Simulation summary

| Formula | Space group | Functional | Electron band mass [m_0] |
|---|---|---|---|
| SeS | C2 | r2SCAN+rVV10 | 0.72 |
| Mg3B7O13Cl | F-43c | r²SCAN | 0.61 |
| RbCuZrS$_3$ | Cmcm, #63 | r²SCAN | 0.92 |
| Hg2MnF8 | C2/m | r2SCAN+U | 2.40 |
| Rb$_2$Li$_2$GeO$_4$ | P$\bar{1}$, #2 | r²SCAN | 0.45 |
| BiRhBr$_6$ | C2, #5 | r2SCAN+rVV10 | 1.60 |
| Cs$_6$H$_3$ClF$_2$ | C2/m, #12 | r2SCAN+rVV10 | 0.65 |
| RuO$_4$ | C2/c, #15 | r2SCAN+rVV10 | 2.60 |
| Ba$_2$ZnH$_6$ | Fm$\bar{3}$m, #225 | r²SCAN | 0.39 |
| GeH2SI2 | Cmc21 | r2SCAN+rVV10 | 0.30 |
| SrCa$_2$Sb$_2$ | P$\bar{3}$m1, #164 | r2SCAN+rVV10 | 0.66 |
| RbGdFeO3 | P21/m | r2SCAN+U | 0.61 |
| Li$_5$Hf$_2$F$_{13}$ | C2/m, #12 | r²SCAN | 4.80 |
| Zr2CoIrBi2 | Pm | r²SCAN | 2.10 |
| Li$_3$NdBi$_2$S$_6$ | C2/m, #12 | r²SCAN | 0.61 |
| Rb2Cu2CdCl6 | C2/m | r2SCAN+rVV10 | 0.41 |
| C$_7$H$_{12}$N$_6$ | P$\bar{1}$, #2 | r2SCAN+rVV10 | 8.00 |
| Na$_2$BiSnCl$_8$ | P2/m, #10 | r2SCAN+rVV10 | 6.60 |
| C$_{20}$H$_5$F$_5$ | P$\bar{1}$, #2 | r2SCAN+rVV10 | 11.00 |
| KBa$_2$PaO$_5$ | Immm, #71 | r²SCAN | 1.50 |
| Cs$_2$AcScTe$_4$ | P2/m, #10 | r2SCAN+rVV10 | 0.69 |
| Na$_3$Mn$_3$GeO$_8$ | C2/m, #12 | r2SCAN+U | 1.90 |
| KAgBe$_2$F$_6$ | C2/c, #15 | r²SCAN | 0.88 |
| K$_2$SrCl$_4$ | Pbam, #55 | r2SCAN+rVV10 | 0.48 |
| Ba$_4$HfS$_6$ | R$\bar{3}$c, #167 | r2SCAN+rVV10 | 1.60 |
| K$_2$WO$_4$ | C2/m, #12 | r²SCAN | 0.62 |
| RbSi | I4$_1$/acd, #142 | r²SCAN | 0.43 |
| RbAgTiCl6 | P312 | r2SCAN+rVV10 | 7.90 |
| Ag$_2$BeSnTe$_4$ | I$\bar{4}$2m, #121 | HSE06 with spin–orbit coupling | 0.24 |
| InAlF$_4$ | C2/m, #12 | r2SCAN+rVV10 | 0.68 |
| Ga$_4$Sb$_3$As | I$\bar{4}$2m, #121 | r2SCAN+rVV10 | 0.07 |
| C$_{15}$H$_{13}$ClNO$_2$PSe | P$\bar{1}$, #2 | r2SCAN+rVV10 | 9.70 |